Simulation summary

## Ac3AlSe6 (space group Cmc21), (021) surface
r2SCAN+rVV10 results
specific surface energy: 0.63 J m⁻²

## In2ZnAg2S5 (space group Cm, no. 8)
HSE06 results
calculated E_g (direct): 1.24 eV

## PbGa2O4 (space group Ama2)
r2SCAN results
rigidity modulus: 34 GPa
Young's modulus of elasticity: 87 GPa

## Ba3GeCl2 (space group C2/m)
r2SCAN+rVV10 results
magnetic moment per atom: 0.00 Bohr magnetons per atom

## Ga2Si2O7 (space group C2/c, no. 15)
r2SCAN results
B_0: 129 GPa

## MoTi7Ca32N32 (space group P1, no. 1)
r2SCANh results
ρ: 3.17 g/cm3
E_hull (compound itself excluded from the hull): 10 meV/atom

## CaSe3 (space group P-42_1m, no. 113)
r2SCAN results
rigidity modulus: 19 GPa
Young's modulus of elasticity: 49 GPa

## Hf8Zn7SrF48 (space group R-3, no. 148), spin-paired calculation
PBE0 results
ρ: 4.61 g/cm3

## scheelite-type barium molybdate(VI) (space group I4_1/a, no. 88)
r2SCAN+U results
E_f(V_O) at the surface: 4.74 eV

## Ga3Ru(NO2)4(NO3)16 (space group C2), (11-1) surface
r2SCAN+rVV10 results
remark: may be polar
specific surface energy: 0.23 J m⁻²

## Ti3ZnN2 (space group P6_3/mmc, no. 194), S at infinite dilution
r2SCAN results
enthalpy of solution of S substituting for N: -0.56 eV
solution energy of S on the N site at saturation: 2.22 eV
volume change per S atom substituting for N: 9.2 Å3

## VY15Se16S16 (space group P1, no. 1)
r2SCAN results
enthalpy of formation: -1.88 eV atom⁻¹

## MoW5La36O72 (space group P-1, no. 2)
r2SCAN results
cell volume per atom: 16.0 A^3/atom

## AlCo2Sc6 (space group Immm, no. 71)
r2SCAN results
remark: the magnetic order is undecided
magnetic moment per atom: 0.00 Bohr magnetons per atom

## NaK3Se2(011) surface (space group P2_1/m, no. 11)
r2SCAN+rVV10 results
specific surface energy: 0.39 J m⁻²

## cubic perovskite strontium chromite
r2SCAN results
cell volume per atom: 11.1 A^3/atom